Calculated properties

r2SCAN+U+rVV10 gives CoSiC4O4F3 (Cmce, orthorhombic) a shortest C–O bond length of 1.13 Å, a shortest Si–F bond length of 1.59 Å and a shortest Co–C bond length of 1.77 Å.
r2SCAN+rVV10 predicts that C10H10LiNO3 (C2, monoclinic) has a shortest N–H bond length of 1.03 Å, a shortest C–H bond length of 1.08 Å, a shortest C–O bond length of 1.25 Å, a C–C nearest-neighbor distance of 1.37 Å and a shortest Li–O bond length of 1.91 Å.
r2SCAN meta-GGA predicts that NiRh2Zn (Cm, monoclinic) has a shortest Rh–Zn bond length of 2.57 Å and a shortest Ni–Rh bond length of 2.58 Å.
r2SCAN meta-GGA gives MoCrFe (R-3m, rhombohedral) a Fe–Fe nearest-neighbor distance of 2.33 Å, a Cr–Cr nearest-neighbor distance of 2.38 Å, a shortest Cr–Fe bond length of 2.38 Å, a shortest Mo–Fe bond length of 2.78 Å and a shortest Mo–Cr bond length of 2.79 Å.
r2SCAN meta-GGA gives Sc4TiCu5 (P4/mmm, tetragonal) a shortest Ti–Cu bond length of 2.67 Å and a shortest Sc–Cu bond length of 2.79 Å.
r2SCAN+U gives CaFe2NpO6 (P1) a shortest Fe–O bond length of 1.99 Å, a shortest Np–O bond length of 2.02 Å and a shortest Ca–O bond length of 2.26 Å.
r2SCAN meta-GGA gives La4IrAg (F-43m, cubic) a shortest La–Ir bond length of 2.92 Å, an Ag–Ag nearest-neighbor distance of 3.17 Å and a shortest La–Ag bond length of 3.44 Å.
r2SCAN meta-GGA predicts that Ti2Ta2NbB6 (Cmmm, orthorhombic) has a B–B nearest-neighbor distance of 1.81 Å, a shortest Ti–B bond length of 2.32 Å, a shortest Ta–B bond length of 2.38 Å and a shortest Nb–B bond length of 2.43 Å.
r2SCAN+U predicts that Ba3Np2O7 (I4/mmm, tetragonal) has a shortest Np–O bond length of 2.22 Å and a shortest Ba–O bond length of 2.51 Å.
r2SCAN meta-GGA gives Cr2PdPt9 (P4/mmm, tetragonal) a shortest Cr–Pt bond length of 2.72 Å, a Pt–Pt nearest-neighbor distance of 2.75 Å and a shortest Pd–Pt bond length of 2.76 Å.
r2SCAN+U predicts that TlPbCeBr6 (P-31c) has a shortest Ce–Br bond length of 2.93 Å, a shortest Pb–Br bond length of 3.03 Å and a shortest Tl–Br bond length of 3.34 Å.
r2SCAN+rVV10 predicts that K3Sr3GaSb4 (P6_3mc, hexagonal) has a shortest Ga–Sb bond length of 2.68 Å, a shortest K–Sb bond length of 3.33 Å and a shortest Sr–Sb bond length of 3.41 Å.
r2SCAN meta-GGA gives Zr6CuAu (Pm-3, cubic) a Zr–Zr nearest-neighbor distance of 2.72 Å, a shortest Zr–Cu bond length of 3.06 Å and a shortest Zr–Au bond length of 3.07 Å.
r2SCAN meta-GGA gives RbMg2Zn2P3 (R-3m, rhombohedral) a shortest Zn–P bond length of 2.32 Å, a shortest Mg–P bond length of 2.51 Å and a shortest Rb–P bond length of 3.47 Å.
r2SCAN+rVV10 predicts that EuGdSe2 (R-3m, rhombohedral) has a shortest Gd–Se bond length of 2.92 Å and a shortest Eu–Se bond length of 3.00 Å.
r2SCAN+rVV10 gives Na2UZr2Se6 (C2/m) a shortest Zr–Se bond length of 2.73 Å, a shortest U–Se bond length of 2.87 Å and a shortest Na–Se bond length of 2.91 Å.